Calculated properties

compound, system, functional, remark, solution energy (taking up hexagonal Nd2O3 and giving off monoclinic HfO2) [eV per Nd]
vacuum-separated HfO2 (101) slab containing 6 cation planes and constructed from the tetragonal structure (space group P42/nmc), "indexed on a 3.6 × 3.6 × 5.2 Å cell, bare, doped with 2 Nd for Hf and 1 O vacancy per 45 Å² cell, dopants in the second cation layer", one-shot HSE06 on r2SCAN+rVV10 orbitals and geometries, not checked against measurements; the doped film is only metastable, -0.706